crystal, case, method, remark, result
"bare tetragonal SrTiO3(001), TiO2-ended", "ordered monolayer of the sulfonic acid C18H38O3S (R-SO3H → RSO3* + H*, R = octadecyl, H* on a surface anion)", BEEF-vdW on rev-vdW-DF2 geometries, "not checked against measurements; a small difference, which magnifies errors", energy change per molecule added on taking the packing density from 2.20 to 3.30 per nm² (negative if energy is released) -3.7 eV; energy change per molecule added on taking the packing density from 3.30 to 4.95 per nm² (negative if energy is released) -1.0 eV
"Al₂O₃(0001) (α phase, clean surface)", "ordered monolayer of the carboxylic acid C19H38O2 (R-COOH → RCOO* + H*, R = octadecyl, H* on a surface anion)", optB88-vdW on rev-vdW-DF2 geometries, "not checked against measurements; a small difference, which magnifies errors", energy change per molecule added on taking the packing density from 2.56 to 3.41 per nm² (negative if energy is released) -5.0 eV
"hydroxylated monoclinic ZrO2(-111), with 4.5 bridging OH per nm²", "ordered monolayer of the silanetriol C12H28O3Si (O-H* + R-Si(OH)3 → O-Si(OH)2R* + H2O, R = dodecyl)", optB88-vdW on rev-vdW-DF2 geometries, "not checked against measurements; the silanes aren't cross-linked; a small difference, which magnifies errors; at one density or more, includes a rearrangement of the surface; at one density or more, protons moved, so the layer isn't quite the equation's product", energy change per molecule added on taking the packing density from 2.25 to 4.51 per nm² (negative if energy is released) -2.0 eV
clean GaN(101̄0), "ordered monolayer of the carboxylic acid C12H24O2 (R-COOH → RCOO* + H*, R = undecyl, H* on a surface anion)", optB88-vdW on rev-vdW-DF2 geometries, "not checked against measurements; a small difference, which magnifies errors", energy change per molecule added on taking the packing density from 2.43 to 3.04 per nm² (negative if energy is released) -4.8 eV; energy change per molecule added on taking the packing density from 3.04 to 4.06 per nm² (negative if energy is released) -3.5 eV
bare NiAl(110), "ordered monolayer of the phosphonic acid C7H9O3P (R-PO(OH)2 → RPO3H* + ½ H2, R = benzyl)", BEEF-vdW on rev-vdW-DF2 geometries, "not checked against measurements; a small difference, which magnifies errors", energy change per molecule added on taking the packing density from 3.46 to 4.33 per nm² (negative if energy is released) -1.5 eV
pristine (111) facet of Ir, "ordered monolayer of the carboxylic acid C13H23F3O2 (R-COOH → RCOO* + ½ H2, R = 12,12,12-trifluorododecyl)", optB88-vdW on rev-vdW-DF2 geometries, "not checked against measurements; a thicker slab probably binds a little more strongly; a small difference, which magnifies errors", energy change per molecule added on taking the packing density from 3.14 to 3.93 per nm² (negative if energy is released) -2.5 eV; energy change per molecule added on taking the packing density from 3.93 to 4.49 per nm² (negative if energy is released) -2.5 eV
clean TiN(100), "ordered monolayer of the phosphonic acid C11H23O3P (R-PO(OH)2 → RPO3H* + ½ H2, R = undec-10-enyl)", BEEF-vdW on rev-vdW-DF2 geometries, "not checked against measurements; a small difference, which magnifies errors", energy change per molecule added on taking the packing density from 3.20 to 3.74 per nm² (negative if energy is released) -3.4 eV; energy change per molecule added on taking the packing density from 3.74 to 4.48 per nm² (negative if energy is released) -1.9 eV
bare Cu(110), "ordered monolayer of the thiol C4H10S (R-SH → RS* + ½ H2, R = butyl)", r2SCAN+rVV10 on rev-vdW-DF2 geometries, "not checked against measurements; without the metal adatoms that real thiolates bind; a thicker slab binds a little more weakly; a small difference, which magnifies errors", energy change per molecule added on taking the packing density from 3.72 to 4.46 per nm² (negative if energy is released) -2.5 eV; energy change per molecule added on taking the packing density from 4.46 to 5.58 per nm² (negative if energy is released) -1.8 eV